Simulation summary

Q: What does GGA-PBEsol give for Al<sub>2</sub>BP<sub>4</sub>Sc in Imm2 (lattice fixed to that of GaAl<sub>2</sub>BP<sub>4</sub>)?
A: The density of states within about 0.2 eV of the Fermi energy is 0.343 states/eV per atom.

Task: estimate the SCAN0 result for LuN<sub>2</sub>Y in P-3m1 (+2.4% biaxial strain parallel to (0001), zero out-of-plane strain).
Answer: calculated VBM–CBM gap 1.95 eV

Q: What does mBEEF give for VSi4 in Im-3m?
A: The density of states within about 0.2 eV of the Fermi energy is 0.465 states/eV per atom.

Q: What does HSE06 hybrid DFT give for Ga4Al3Sb4As3 in R3m?
A: The calculated min. direct gap is 0.389 eV.

Q: What does HSE06 hybrid DFT give for Nb<sub>5</sub>Ni<sub>2</sub> in I4/mmm?
A: The density of states within about 0.2 eV of the Fermi energy is 0.794 states/eV per atom.

Q: What does GGA-PBEsol give for Sr2Se3 in P-1 (remark: doubtful)?
A: The mean clamped-ion dielectric constant is 7.980 and the polarization-averaged long-wavelength refractive index is 2.825.

Q: What does ωB97X give for Cl<sub>3</sub>H in P2<sub>1</sub>/m?
A: The calculated min. direct gap is 8.847 eV and the median photon energy hν for optical transitions is 17.52 eV.

Task: estimate the GGA-PBEsol result for BaCs<sub>2</sub>Se<sub>4</sub>Zn<sub>2</sub> in C2/m.
Answer: bulk elastic modulus 19 GPa